Simulation summary

crystal, symmetry, system, functional, "closest boron–phosphorus distance, charge state +3 [Å]", "closest boron–phosphorus distance, charge state +1 [Å]", "closest boron–phosphorus distance, charge state 0 [Å]", "closest boron–phosphorus distance, charge state -1 [Å]", "closest boron–phosphorus distance, charge state -2 [Å]"
tetragonal ordered In₀.₅Al₀.₅P, "P4̄m2, No. 115", boron interstitial defect (Bᵢ), r2SCAN, 1.95, 1.87, 1.89, 1.94, 1.84